gold chromium oxide (AuCrO2) in Cmcm
functional: GGA-PBEsol
net magnetic moment μ: 0.00 μB/atom

magnetite (Fe3O4) in Fd-3m, +3% uniaxial strain along [001], other dimensions held
functional: r2SCAN meta-GGA
net magnetic moment μ: 2.00 μB/atom
experiment: unstrained Fe3O4 (inverse spinel, Fd-3m): saturation moment per atom = 0.586 μB (low temperature)

AgFe2IO6 in R3
functional: GGA-PBEsol
net magnetic moment μ: 0.00 μB/atom

D03 Fe3Ga in Fm-3m
functional: HSE06 hybrid DFT
net magnetic moment μ: 0.72 μB/atom